HfNb2P (Cmcm), (010) surface, 4.9 Å film | TM (remark: doubtful) | density of states within about 0.2 eV of the Fermi level 1.103 states/eV per atom
Co<sub>3</sub>CuAl<sub>4</sub> (P2/m) | r²SCAN+rVV10 | energy of formation -0.33 eV per atom
K<sub>2</sub>VCl<sub>3</sub>F (010) (Immm), t<sub>film</sub> = 4.9 Å | GGA-PBEsol (remark: not the ground state) | net moment 0.43 μB per atom
Ca<sub>3</sub>Ga<sub>4</sub>Al<sub>2</sub> (C2/m) | r²SCAN | volume 22.1 Å³ per atom
Co<sub>2</sub>Ni<sub>3</sub>Cu (P-3m1), V<sub>Cu</sub><sup>×</sup>, 36-atom supercell | BEEF-vdW | density of states within about 0.4 eV of the Fermi level 1.238 states/eV per atom | spin polarisation near the Fermi level -68.10 % | net spin moment of the cell 30.7 μB | largest spin moment on one atom 1.764 μB
AlGeO3 (P-31m), (10-10) surface, 8.4 Å film | HSE | calculated band gap 4.59 eV
LaYSeS (11-20) (R3m), t<sub>film</sub> = 8.0 Å | r²SCAN | surface energy 1.06 J/m²
BeAg2SnS4 (I-4) | GGA-PBEsol | energy of formation -0.46 eV per atom
Ca<sub>2</sub>CuO<sub>3</sub> (100) (Immm), t<sub>film</sub> = 9.7 Å | HSE | work function 3.07 eV
Hf2CN4 (P-3m1), Bi substituting for Hf, 1 in 8 | HSE | calculated widest gap near the Fermi level 2.231 eV | calculated gap between filled and empty levels 0.496 eV | net spin moment of the cell 1 μB | largest spin moment on one atom 0.172 μB
TaSn<sub>2</sub> (0001) (P6<sub>2</sub>22), t<sub>film</sub> = 4.9 Å | r²SCAN+SOC | work function 4.20 eV
Cr<sub>2</sub>Nb<sub>2</sub>C<sub>3</sub>Si (P3m1) | BEEF-vdW | density of states within about 0.4 eV of the Fermi level 0.615 states/eV per atom | spin polarisation near the Fermi level 33.07 % | largest spin moment on one atom 1.969 μB
Al<sub>4</sub>N<sub>2</sub>PAs (P3m1), C<sub>As</sub>, 1 out of 4 | r²SCAN | substitution energy -0.56 eV
YCo2Zn10 (C2/m), neutral Zn vacancy (14-fold site), 26-atom cell | r²SCAN | density of states within about 0.4 eV of the Fermi level 0.391 states/eV per atom | spin polarisation near the Fermi level -7.70 % | net spin moment of the cell 6.027 μB | largest spin moment on one atom 1.652 μB
Sr<sub>2</sub>Ag<sub>3</sub>In<sub>4</sub>Sn (P-4m2), V<sub>Ag</sub><sup>×</sup> (5-fold site), 30-atom supercell | r²SCAN+SOC | density of states within about 0.4 eV of the Fermi level 0.417 states/eV per atom
Hf<sub>6</sub>MoAl (C2/m) | HSE | density of states within about 0.4 eV of the Fermi level 0.661 states/eV per atom